DFT results

Q: What does r2SCAN give for a pair made of N substituting for O and an O vacancy in m-hafnium oxide (in the lowest-lying minimum on its diffusion path) (remark: a rival form or path lies close; not checked against measurements)?
A: The relaxation volume of the defect with charge -1, electron chemical potential at the VBM is 1.4 Å³ and the relaxation volume in charge state -1 with the Fermi level at the conduction band minimum is 0.5 Å³.

Q: What does B3LYP-D4/C-PCM with no outer waters give for the dication [VCl(H$_{2}$O)$_{5}$]²⁺ in water (octahedral coordination, spin triplet)?
A: The distance from the most positive H to its bonded O atom is 0.972 Å, the ZPVE is 328.2 kJ mol⁻¹ and the coordination number of V is 6.

Q: What does scalar-relativistic LDA give for a neutral Zr atom interacting with a neutral Ta atom in vacuum (head-on impact, CM-frame energies, lowest electronic state obtained) (remark: not checked against measurements; lacks spin-orbit coupling, which matters here)?
A: The internuclear separation at closest approach for E = 1 eV is 1.684 Å, the internuclear separation at closest approach for E = 3 eV is 1.643 Å, the internuclear separation at closest approach for E = 10 eV is 1.537 Å, the internuclear separation at closest approach for E = 30 eV is 1.378 Å and the internuclear separation at closest approach for E = 100 eV is 1.152 Å.

Task: estimate the DD-RSH-CAM result for Er substituting for La in hexagonal lanthanum oxide (remark: r2SCAN misplaces the host's 4f levels; the host's gap may be too wide; the carriers may be the host's own).
Answer: (-/0) level relative to the valence band maximum 5.66 eV and (-/0) level's depth below the conduction band minimum 0.62 eV

Task: estimate the B2GP-PLYP-D3(BJ)//ωB97X-D3(BJ) result for the gas-phase dissociation nPrNH2 → NH2CH2CH2 + CH3 (parent molecule: propylamine) (remark: not checked against measurements).
Answer: bond cleavage energy at 0 K 3.68 eV

Task: estimate the optB88-vdW//rev-vdW-DF2 result for hydrogen transfer from adsorbed CH$_{2}$CHC to the Si-terminated HfSi(210) surface (b < c < a setting) to form adsorbed CHCHC (remark: the same calculation in rev-vdW-DF2 missed its lab check).
Answer: forward activation barrier from the adsorbed reactant 1.13 eV

Q: What does ωB97M-V/SMD//B3LYP-D4 give for the aqueous cleavage of the Si-O bond of Si(CH3)3-OSi(CH3)2(OSi(CH3)3) by OH⁻ (3 additional explicit water molecules, 1 M etchant, associative mechanism) (remark: this method missed its lab check)?
A: The reactant complex (RC) electronic energy relative to infinitely separated reactants is -40.7 kJ mol⁻¹, the electronic energy of transition state 1 (silicon–oxygen bond formation) referenced to the infinitely separated reactants is 7.6 kJ mol⁻¹, the ΔE$_{elec}$ of the intermediate (adduct) vs. separated reactants is -1.3 kJ mol⁻¹, the electronic energy change from the isolated reactants to transition state 2 (Si-O bond dissociation) is 9.5 kJ mol⁻¹ and the E$_{el}$(product complex) − E$_{el}$(separated reactants) is -56.9 kJ mol⁻¹.

Q: What does ωB97M-V//ωB97X-D3(BJ) give for gaseous SiH2(NsBu2) (name: (di-sec-butylamido)dihydridosilicon) (remark: not checked against measurements)?
A: The vertical ionization energy is 6.65 eV, the IP_ad is 5.85 eV, the vertical EA is 0.40 eV, the EA_ad is 1.25 eV and the vertical detachment energy (VDE) of the anion is 1.98 eV.

Q: What does rev-vdW-DF2 give for the reaction RhF* + H* → Rh* + HF* on Si-terminated MnP-type RhSi(011) (axes b < a < c) (remark: the saddle is only one stage's, and another may be higher; the barrier may be far too high, as the path may not begin at the reactant's lowest pose; the path may not begin at the reactant's pose; DFT didn't follow the whole path)?
A: The Rh-F bond length in the transition state (breaking bond) is 2.09 Å, the length of the forming F-H bond in the transition state is 1.43 Å, the imaginary frequency of the transition state (magnitude, rigid slab) is 537 cm-1, the net QTAIM charge on the adsorbate in the transition state is -0.79 e and the E$_{ZPE}$(TS) − E$_{ZPE}$(IS) is -0.09 eV.

Task: estimate the optB88-vdW//rev-vdW-DF2 result for the reaction AlH2(acac)* → AlH(acac)* + H* on Al-terminated RuAl(100) (acac: acetylacetonate) (remark: the same calculation in rev-vdW-DF2 missed its lab check).
Answer: forward activation barrier from the adsorbed reactant 0.58 eV and transition-state energy referenced to the vapour-phase reactant -2.42 eV

Q: What does LAK on r²SCAN geometries give for an O atom (bonded to 3 Zn; 2.89 Å from the defect) at an O vacancy holding one H (charge +1; as H on metal; the missing O was bonded to 2 Ga and 2 Zn; nearest metals Ga at 1.8 Å, Zn at 2.1 Å, Ga at 2.4 Å, Zn at 2.6 Å and Ga at 3.4 Å) in amorphous Ga-Zn oxide (Ga:Zn = 2:1) (remark: such values missed their lab check; a learned potential made the glass)?
A: The electric quadrupole coupling constant C_Q of the O-17 nucleus is 4.68 MHz.

Task: estimate the r²SCAN+rVV10 result for a free-standing ZrO$_{2}$ slab (parent phase: polar orthorhombic Pca21, orientation: (111), cation layers: 5) (polar axis c, with 1 × (O²⁻ added on the positive face and O²⁻ taken off on the negative face) per 46 Å² cell) (remark: not checked against measurements).
Answer: mean d(M–O_2c) at the P⁻ surface 2.00 Å, mean QTAIM charge of O coordinated by 2 cations at the negative-polarization surface -1.30 e, mean d(M–O_3c) at the P⁻ surface 2.20 Å, mean QTAIM charge of O coordinated by 3 cations at the negative-polarization surface -1.35 e, mean d(M–O_4c) at the P⁻ surface 2.21 Å and mean QTAIM charge of O coordinated by 4 cations at the negative-polarization surface -1.36 e

Task: estimate the transition-state theory with Eckart tunneling on ωB97M-V//ωB97X-D3(BJ) result for the gas-phase reaction HfCp2Cl2 + SiH3OH → Hf(OSiH3)CpCl2 + CpH (second reactant: a molecular model of a lone silanol, in its smallest model; surface modeled: silica) (remark: not checked against measurements; part of the path wasn't followed, so the barrier may be higher).
Answer: log10 of the per-collision reaction probability at 100 °C in the high-pressure limit -14.2, log10 of the per-collision reaction probability at 200 °C in the high-pressure limit -12.5, log10 of the per-collision reaction probability at 300 °C in the high-pressure limit -11.4 and log10 of the per-collision reaction probability at 400 °C in the high-pressure limit -10.5

Q: What does r²SCAN+rVV10 give for the etch step (*N)2ZrF2 + H2O(g) → (*N)ZrF2(OH) + *NH (H2O breaking the Zr-N back bond; once the site has reacted with 1 HF; Zr in place of the reacting Si atom; the site also has a dative bond to *NH; the site also has a dative bond to *NH2) on (0001)-oriented β-Si$_{3}$N$_{4}$ covered by NH$_{2}$ and NH species at respective areal densities of 6.0 and 6.0 per nm² (cell area 1.50 nm²)?
A: The change in zero-point energy from the adsorbed reactant to the transition state is -0.09 eV, the zero-point vibrational energy (ZPVE) contribution to the transition state energy relative to isolated reactants is 0.00 eV, the change in zero-point energy upon adsorption, before reaction is 0.09 eV and the ZPE correction to ΔE$_{rxn}$ (product relative to separated reactants) is 0.09 eV.

Task: estimate the PBE0-D3(BJ) result for the gas-phase reaction TiCp(OMe)3 + HF → TiF(OMe)3 + CpH (remark: not checked against measurements).
Answer: enthalpy change of the reaction at 298 K -45.4 kJ mol⁻¹ and ΔS(298 K, 1 bar) for the reaction 45 J/(mol K)

Q: What does rev-vdW-DF2 give for the reaction SiHN(CH3)2* → N(CH3)2* + SiH* on Si-terminated IrSi(011) (axes b < a < c)?
A: The N-Si bond length in the transition state (breaking bond) is 2.64 Å, the imaginary frequency of the transition state (magnitude, rigid slab) is 142 cm-1, the net QTAIM charge on the adsorbate in the transition state is 0.25 e and the E$_{ZPE}$(TS) − E$_{ZPE}$(IS) is -0.06 eV.